Computed values

- WC-type NbN, ε_biax = -3.6% in the (101̄0) plane: PBE (remark: without LO-TO splitting) highest phonon wavenumber at q = 0 (without LO–TO splitting) 599 cm^-1